Simulation summary

harmonic transition-state theory on optB88-vdW//rev-vdW-DF2 predicts that C–Si bond scission of adsorbed SiC to C* and Si* on Mo(321) (remark: the same calculation in rev-vdW-DF2 missed its lab check on barriers) has a log10(k_f/s⁻¹) at 200 °C of 6.7, a log10(k_f/s⁻¹) at 300 °C of 7.8, a log10(k_f/s⁻¹) at 400 °C of 8.5 and a log10 k_b (s⁻¹ per site, unit coverages) at 300 °C of 7.6.

harmonic transition-state theory on r²SCAN+rVV10//rev-vdW-DF2 gives the reaction RuHF4* + H* → RuF4* + H2* on Ru(0001) (remark: the same calculation in rev-vdW-DF2 missed its lab check on barriers; a much lower path may exist; DFT didn't follow the whole path) a log₁₀(k_1/s⁻¹), forward step, per site with θ = 1 for each adsorbed reactant, T = 200 °C of -0.4, a log₁₀(k_1/s⁻¹), forward step, per site with θ = 1 for each adsorbed reactant, T = 300 °C of 2.0, a log₁₀(k_1/s⁻¹), forward step, per site with θ = 1 for each adsorbed reactant, T = 400 °C of 3.7 and a log10 k_b (s⁻¹ per site, unit coverages) at 300 °C of 3.6.

harmonic transition-state theory on rev-vdW-DF2 predicts that the decomposition step of surface-bound cyclic CCH2CH2CH(O)CHCH2CH2CH to cyclic CCH(O)CH2CH2CCHCH2CH2 plus adsorbed H on Rh(211) (remark: this method missed its lab check on barriers) has a log10(k_f/s⁻¹) at 200 °C of 11.2, a log10(k_f/s⁻¹) at 300 °C of 11.6, a log10(k_f/s⁻¹) at 400 °C of 11.9 and a log10 k_b (s⁻¹ per site, unit coverages) at 300 °C of 7.8.